Calculated properties

When Rb2LiAuH6 (space group I4/mmm) (uniaxial strain ∥ [100]: +1%, transverse dimensions constant) is calculated with HSE06 hybrid DFT (remark: doubtful), the hole effective mass mh* harmonically averaged over directions is 0.867 m0.
We ran GGA-PBEsol on Zn3Ga2Se6 (space group R3) (-1% biaxial strain in the (10-10) plane) and found that its hole effective mass mh* harmonically averaged over directions is 0.711 m0, its strain energy is 1.524 meV/atom and its average in-plane stress (tensile positive) is -0.940 GPa.
We ran r2SCAN meta-GGA on LaSnSbO6 (space group P-31m) and found that its hole effective mass mh* harmonically averaged over directions is 2.327 m0 and its total energy with respect to the P312-ordered phase is 40.29 meV/atom.
We ran SCAN on ordered In0.2Al0.8P0.8Sb0.2 (space group R3m) (under biaxial strain of +1% in the (0001) plane) and found that its hole effective mass mh* harmonically averaged over directions is 0.282 m0.
We ran r2SCAN meta-GGA on 15R-silicon carbide (space group R3m) and found that its hole effective mass mh* harmonically averaged over directions is 0.594 m0. In the lab, SiC (4H, P63mc) shows a hole mass of 1 m_e (300 K).
When Li3AuS2 (space group R32) is calculated with DFT-LDA (remark: doubtful), the hole effective mass mh* harmonically averaged over directions is 2.741 m0.
When NaMoIn2F6 (space group Fm-3m) is calculated with r2SCAN meta-GGA (remark: doubtful), the hole effective mass mh* harmonically averaged over directions is 7.860 m0.
When Al6Te2Se3S (space group P3m1) (under biaxial strain of +2% in the (0001) plane) is calculated with r2SCAN+D3(BJ), the hole effective mass mh* harmonically averaged over directions is 0.489 m0, the strain energy is 7.126 meV/atom and the average in-plane stress (tensile positive) is 2.131 GPa.
We ran optB88-vdW on Sr2AgCuS2F2 (space group P-4m2) and found that its hole effective mass mh* harmonically averaged over directions is 0.956 m0.
When ordered In0.375Ga0.5Al0.125N (space group Pm) is calculated with GGA-PBEsol, the hole effective mass mh* harmonically averaged over directions is 0.333 m0 and the median energy of optical transitions is 6.105 eV.
When Ag2CdSiSe2Te2 (space group Pm) is calculated with r2SCAN meta-GGA (remark: doubtful), the hole effective mass mh* harmonically averaged over directions is 0.688 m0.
When cubic perovskite barium zirconate ((110) biaxial strain, ε∥ = -3%, ε⊥ = 0) is calculated with vdW-DF-C09, the hole effective mass mh* harmonically averaged over directions is 1.162 m0, the strain energy is 35.16 meV/atom and the average in-plane stress (tensile positive) is -13.79 GPa.
We ran optB88-vdW+U on CdNi2Br6 (space group P-31m) (remark: doubtful) and found that its hole effective mass mh* harmonically averaged over directions is 1.011 m0.
We ran GGA-PBEsol on Ba2SrTi3O9 (space group Amm2) ((010) biaxial strain, ε∥ = -4.5%, ε⊥ = 0) (remark: doubtful) and found that its hole effective mass mh* harmonically averaged over directions is 1.099 m0.
When Rb2CdGeSe4 (space group I-4) (in the K2CdGeSe4 lattice) is calculated with GGA-PBEsol, the hole effective mass mh* harmonically averaged over directions is 0.602 m0 and the median energy of optical transitions is 4.947 eV.
When AlGaS2Se (space group Cmc2_1) (under biaxial strain of -1.6% in the (010) plane) is calculated with PBEsol+D3(BJ), the hole effective mass mh* harmonically averaged over directions is 1.140 m0.